At the revTPSS level, Mg2ZnO3 in C2/m (C2/m order with 50% unlike pairs) (remark: doubtful: it includes the strain energy of another functional's geometry) shows an energy of formation of -2.31 eV per atom.
At the PBEsol+D3(BJ) level, ZnSnTe2 in R-3m, no. 166 (P = 4 GPa) shows a density of states within about 0.2 eV of the Fermi level of 0.322 states/eV per atom and a mean Fermi velocity of 8.844 10⁵ m/s.